Computed values

According to HSE06 on r2SCAN geometries, an O atom (bonded to 1 In and 2 Ga; to 1 In and 3 Ga without the defect; 1.78 Å from the defect) at an O vacancy (charge +2; the missing O was bonded to 2 Ga and 1 Zn; nearest metals Ga at 2.3 Å, Zn at 2.4 Å, Ga at 2.4 Å, Ga at 3.1 Å and In at 3.5 Å) in InGaZnO4 in the amorphous state (remark: such values missed their lab check; a learned potential made the glass) has a quadrupole coupling C_Q of ¹⁷O of -4.92 MHz.